Al2Zr2O7 (space group C2/m), at 8 GPa | DFT (r2SCAN) | calculated smallest direct gap 3.969 eV
ordered Y3In0.5Al0.5N4 (space group No. 12) | DFT (PBEsol) | volume 13.3 Å³/atom
bismuth ruthenium vanadium oxide (BiRuV2O6) (space group No. 146) | DFT (PBEsol) (remark: not the ground state) | net magnetic moment 0.01 μB/atom
Ba2SrTi3O9 (space group Pm), -2.4% biaxial strain in the (001) plane | DFT (r2SCAN) | hole mass (harmonic mean over directions) 1.475 m_e | energy relative to the unstrained cell 11.14 meV/atom | mean in-plane stress, positive in tension -6.430 GPa